DFT results

crystal  space group  functional  result
strontium rhodium oxide Sr6Rh5O15  R32, no. 155  r²SCAN  mean net atomic charge of Sr from Bader analysis 1.64 e; mean net atomic charge of Rh from Bader analysis 1.39 e; mean net atomic charge of O from Bader analysis -1.12 e
vanadium gallium carbide V6Ga2C  I4/mmm, no. 139  r²SCAN  mean net atomic charge of V from Bader analysis 0.63 e; mean net atomic charge of Ga from Bader analysis -0.90 e; mean net atomic charge of C from Bader analysis -1.97 e
Rb2Se3O7  P-1, no. 2  r²SCAN  mean net atomic charge of Rb from Bader analysis 0.90 e; mean net atomic charge of Se from Bader analysis 2.00 e; mean net atomic charge of O from Bader analysis -1.11 e
strontium palladium phosphide SrPdP  Pmc2_1, no. 26  r²SCAN  mean net atomic charge of Sr from Bader analysis 1.42 e; mean net atomic charge of Pd from Bader analysis -0.52 e; mean net atomic charge of P from Bader analysis -0.90 e
D023-ZrGa3  I4/mmm  r²SCAN  mean net atomic charge of Zr from Bader analysis 1.27 e; mean net atomic charge of Ga from Bader analysis -0.42 e
GdZnPO  R-3m, no. 166  r²SCAN  mean net atomic charge of Gd from Bader analysis 2.03 e; mean net atomic charge of Zn from Bader analysis 0.65 e; mean net atomic charge of P from Bader analysis -1.29 e; mean net atomic charge of O from Bader analysis -1.39 e
Ta2NbRh9 intermetallic  P4/mmm, no. 123  r²SCAN  mean net atomic charge of Ta from Bader analysis 1.59 e; mean net atomic charge of Nb from Bader analysis 1.50 e; mean net atomic charge of Rh from Bader analysis -0.52 e
Y2CoSi3  Fmmm  r²SCAN  mean net atomic charge of Y from Bader analysis 1.71 e; mean net atomic charge of Co from Bader analysis -1.02 e; mean net atomic charge of Si from Bader analysis -0.80 e
BiMnO3  Pnma  r2SCAN+U  mean net atomic charge of Bi from Bader analysis 1.96 e; mean net atomic charge of Mn from Bader analysis 1.81 e; mean net atomic charge of O from Bader analysis -1.26 e
MgPd5Bi intermetallic  P4/mmm, no. 123  r²SCAN  mean net atomic charge of Mg from Bader analysis 1.62 e; mean net atomic charge of Pd from Bader analysis -0.43 e; mean net atomic charge of Bi from Bader analysis 0.56 e
C6H8CdN10O4  C2/c, no. 15  r2SCAN+rVV10  mean net atomic charge of Cd from Bader analysis 1.34 e; mean net atomic charge of C from Bader analysis 1.26 e; mean net atomic charge of O from Bader analysis -1.27 e; mean net atomic charge of N from Bader analysis -0.63 e; mean net atomic charge of H from Bader analysis 0.31 e
Zr2IrGa3 intermetallic  Cm, no. 8  r²SCAN  mean net atomic charge of Zr from Bader analysis 1.55 e; mean net atomic charge of Ir from Bader analysis -1.87 e; mean net atomic charge of Ga from Bader analysis -0.41 e
rubidium magnesium uranium telluride Rb2MgU2Te6  C2/m, no. 12  r2SCAN+rVV10  mean net atomic charge of Rb from Bader analysis 0.80 e; mean net atomic charge of Mg from Bader analysis 1.65 e; mean net atomic charge of U from Bader analysis 1.77 e; mean net atomic charge of Te from Bader analysis -1.13 e
rubidium silver osmium chloride RbAgOsCl6  P1, no. 1  r2SCAN+rVV10  mean net atomic charge of Rb from Bader analysis 0.88 e; mean net atomic charge of Ag from Bader analysis 0.62 e; mean net atomic charge of Os from Bader analysis 1.52 e; mean net atomic charge of Cl from Bader analysis -0.50 e
ScPdGa5 intermetallic  P4/mmm, no. 123  r²SCAN  mean net atomic charge of Sc from Bader analysis 1.43 e; mean net atomic charge of Pd from Bader analysis -0.94 e; mean net atomic charge of Ga from Bader analysis -0.10 e
orthorhombic LaTaO4  -  r²SCAN  mean net atomic charge of La from Bader analysis 2.23 e; mean net atomic charge of Ta from Bader analysis 3.02 e; mean net atomic charge of O from Bader analysis -1.31 e
vanadium ruthenium silicide V4Ru5Si  P4/mmm, no. 123  r²SCAN  mean net atomic charge of V from Bader analysis 1.12 e; mean net atomic charge of Ru from Bader analysis -1.03 e; mean net atomic charge of Si from Bader analysis 0.65 e
ScTiNi4Ga2 intermetallic  P-6m2, no. 187  r²SCAN  mean net atomic charge of Sc from Bader analysis 1.60 e; mean net atomic charge of Ti from Bader analysis 1.47 e; mean net atomic charge of Ni from Bader analysis -0.78 e; mean net atomic charge of Ga from Bader analysis 0.03 e
V5Pt4Ga intermetallic  P4/mmm, no. 123  r²SCAN  mean net atomic charge of V from Bader analysis 1.03 e; mean net atomic charge of Pt from Bader analysis -1.12 e; mean net atomic charge of Ga from Bader analysis -0.68 e
NbV6W2 intermetallic  P-1, no. 2  r²SCAN  mean net atomic charge of Nb from Bader analysis -0.27 e; mean net atomic charge of V from Bader analysis 0.34 e; mean net atomic charge of W from Bader analysis -0.89 e
calcium nickel fluoride CaNi2F6  P-31m, no. 162  r2SCAN+U  mean net atomic charge of Ca from Bader analysis 1.72 e; mean net atomic charge of Ni from Bader analysis 1.49 e; mean net atomic charge of F from Bader analysis -0.78 e
bismuth iron oxide Bi2Fe2O7  Fd-3m, no. 227  r2SCAN+U  mean net atomic charge of Bi from Bader analysis 2.03 e; mean net atomic charge of Fe from Bader analysis 1.98 e; mean net atomic charge of O from Bader analysis -1.15 e
Zr6Ru7Ga16 intermetallic  Fm-3m, no. 225  r²SCAN  mean net atomic charge of Zr from Bader analysis 1.46 e; mean net atomic charge of Ru from Bader analysis -1.09 e; mean net atomic charge of Ga from Bader analysis -0.07 e
MnPdAu2  P4/mmm  r²SCAN  mean net atomic charge of Mn from Bader analysis 1.06 e; mean net atomic charge of Pd from Bader analysis -0.09 e; mean net atomic charge of Au from Bader analysis -0.48 e